A (010)-oriented film of WRuO4 (film thickness ca. 14 Å, Miller indices {110} referred to the underlying tetragonal lattice) was studied in DFT (PBE), where its density of states within about 0.2 eV of the Fermi level equals 0.413 states/eV per atom. Within DFT (PBEsol), the (111) surface plane of HfRh3 (space group Pm-3m) (11.2 Å thin film) is found to have a density of states within about 0.2 eV of the Fermi level of 1.040 states/eV per atom. A (100) film of FeAs2 (about 10 Å thick, with Bi for the outermost As) was studied in DFT (r2SCAN), where its density of states within about 0.2 eV of the Fermi level equals 0.570 states/eV per atom, its spin polarisation near the Fermi level equals -16.88 % and its largest spin moment on one atom equals 2.362 μB. The (111) surface plane of copper (Cu) (10.3 Å thin film) was studied in DFT (PBE), where its density of states within about 0.2 eV of the Fermi level equals 0.312 states/eV per atom.